Simulation summary

At the r²SCAN level, LiNi2O4 (P2/m) shows a V/N of 9.4 A^3/atom.
According to PBEsol, TlTh₂Te₆ (Immm) has a theoretical bandgap of 0.00 eV.
At the r²SCAN level, TiMn₂Pt₃Sb₃ (Amm2) shows a V/N of 18.8 A^3/atom.
At the r²SCAN+rVV10 level, La₂TiN₂S₂ (Fmm2) shows an E_f of -2.20 eV/atom.
At the r²SCAN level, LuBi(BO₃)₂ (R3̄) shows a V/N of 12.1 A^3/atom.
At the r²SCAN level, LaIrZn2 (Cmcm) shows a G-modulus of 19 GPa and a Young's modulus E of 53 GPa.
At the r²SCAN level, NaIrB (P6₃/mmc) shows an E_f of -0.18 eV/atom.
At the r²SCAN level, ReOCl₃ (rhenium oxide trichloride) (P4₂/mnm) shows a V/N of 22.2 A^3/atom.
According to PBE, Ba₂La₃As₄ (R3̄m) (compare: mixture) has a DFT-PBE atomic volume of 36.38 A^3/atom and a formation energy ΔEf at the Perdew–Burke–Ernzerhof level of -1.329 eV/atom.
According to PBE, ordered Na₀.₅Li₀.₅SrF₃ (Fm3̄m) has a total magnetic moment per atom of 0.00 Bohr magnetons per atom.
At the r²SCAN level, MgTiH₄ (P4/mmm) shows a volumetric mass density of 2.64 g cm⁻³, an energy above the lowest-energy combination of other phases of 44 meV per atom, a cohesive energy Ec of 2.98 eV/atom and a D(EF) of 0.01 per eV per atom.
According to r²SCAN, Ti₄N₅ (I4/m) has a V/N of 10.2 A^3/atom.
At the r²SCAN+U level, perovskite praseodymium cobaltate (Pnma) shows an E_f of -2.48 eV/atom.
At the r²SCAN level, Hf₄Os₅Sn (R3̄m) shows an E_f of -0.61 eV/atom.
In experiments on NiF2 (P42/mnm), the band gap is 9.0 eV. At the G₀W₀@HSE06 level, rutile-type nickel difluoride (start: HSE06) shows a HSE06+G0W0 band gap of 8.06 eV, a minimum spin-conserving direct band gap (HSE06+G0W0) of 8.14 eV, a CBM exchange splitting (G0W0, HSE06 starting point) of 0.00 eV and a valence band edge spin splitting (HSE06+G0W0) of 0.00 eV.
At the r²SCAN level, AcNi₂Sn₂ (I4/mmm) shows a volumetric mass density of 8.84 g cm⁻³, an energy above the lowest-energy combination of other phases of 31 meV per atom, a cohesive energy Ec of 4.38 eV/atom and a D(EF) of 0.78 per eV per atom.
According to r²SCAN+U+rVV10, ZnMnCl₄ (I4̄) has a degree of spin polarisation of a current flowing in the best direction of 0.0 %, a maximum altermagnetic spin splitting of 0.00 eV and a mean altermagnetic spin-splitting energy ⟨ΔE⟩ of 0.000 eV.
At the r²SCAN+rVV10 level, CsCd₃AuTe₄ (C222) shows an E_f of -0.61 eV/atom.
At the r²SCAN, contact part level, Co₃FeO₄ (I222) (element: Fe) shows a Bhf at Fe (Fermi contact term) of 20.4 T.
According to r²SCAN, ScNi₃Rh₃B₃ (P6₃mc) has a V/N of 11.0 A^3/atom.
According to r²SCAN+U, beta-vanadium oxysulfate (Pnma) has a maximum local magnetic moment of 0.74 Bohr magnetons, a μ_0M_s of 0.00 T and an energy advantage of parallel spin alignment over the best alternative arrangement of -3 meV per magnetic atom.
According to r²SCAN+rVV10, KLaThTe₄ (I2₁2₁2₁) has a V/N of 32.6 A^3/atom.
According to r²SCAN+U, K₂Cr₂O₅ (C2/m) has a maximum local magnetic moment of 1.49 Bohr magnetons, a μ_0M_s of 0.00 T and an energy advantage of parallel spin alignment over the best alternative arrangement of -47 meV per magnetic atom.
According to r²SCAN+rVV10, AgAl₃S₅ (P1) has a V/N of 21.0 A^3/atom.